DFT results

Calculations on TlCuF4 (space group I4/mcm) with r²SCAN yield a max. atomic moment of 1.11 μ_B, a volume magnetization μ0M of 0.00 T and a lowest energy among non-FM spin configurations, referenced to FM of -169 meV per magnetic atom.
With r²SCAN, we obtain for KSbF6 (space group Ccce, no. 68) an ion-clamped dielectric constant (r²SCAN) of 1.89.
With r²SCAN, we obtain for U2BaO7 (space group I4/mmm, no. 139) a magnetic moment per atom of 0.00 μB/atom.
With G₀W₀@r2SCAN (with r2SCAN's spin-orbit coupling added), we obtain for Bi3NaO4Cl2 (space group Amm2, no. 38) a computed direct bandgap Eg,dir (G0W0 with SOC) of 3.82 eV and a computed direct QP gap minus fundamental QP gap (G_0W_0, SOC included) of 0.18 eV.